compound  symmetry  case  method  remark  mean outward shift of the defect site's first shell of neighbours [Å]  largest shift of a host atom [Å]
Ag4 Ge1 Li2 Sn1  No. 166  neutral Li_Ge center, 32-atom host supercell  PBEsol  -  -0.015  0.019
C1 Si7  No. 1  neutral C_Si center (site 7 of 7), -0.75% biaxial epitaxial strain on (001) (ordered-phase indexing), 32-atom simulation cell  PBEsol  -  -0.319  0.356
Cu2Al3  P-1  neutral Cu vacancy, 35-atom cell  PBEsol  -  -0.018  0.159
fluorite-type CoSi2  Fm-3m  neutral Si vacancy, 48-atom cell  PBE  -  -0.123  0.123
A15 Nb₃Sn  No. 223  neutral V_Sn center, 32-atom host supercell  PBEsol  -  -0.041  0.042
As1 Ga2 Sb1  No. 156  neutral V_As center (site 1 of 3), 36-atom host supercell  PBE  -  -0.191  0.527
Mg4 S2 Se1 Te1  No. 156  neutral V_Mg center (next to 3 S and 1 Te), 32-atom host supercell  PBE  -  -0.017  0.327
HfTi2N3  P-3m1  neutral Ti vacancy (site 3 of 3), 48-atom cell  PBEsol  -  0.074  0.089
W2SeTe3  P3m1  neutral Te-on-Se antisite, 24-atom cell  rev-vdW-DF2  -  0.058  0.058
Ge1 O8 Si3  No. 65  neutral Ge_Si center (site 1 of 2), 24-atom host supercell  PBE  -  0.068  0.086
ScAl3N4  Pmm2  neutral N vacancy (next to 2 Al and 2 Sc), 32-atom cell  PBE  -  -0.038  0.131
TiMo  Cmmm  neutral Mo vacancy, 32-atom cell  r2SCAN  -  -0.018  0.163
Al1 Rh3  No. 194  neutral Al_Rh center, 24-atom host supercell  r2SCAN  -  -0.010  0.137
sulphohalite (Na₆S₂O₈FCl)  -  neutral V_S center, 36-atom host supercell  PBEsol  -  -0.220  0.220
C2 Nb1 Zr1  No. 166  neutral V_C center, 28-atom host supercell  PBEsol  -  0.088  0.114
Ag1 C2 Fe1 O6  No. 148  neutral V_O center, 30-atom host supercell  PBE  not the ground state  0.410  0.609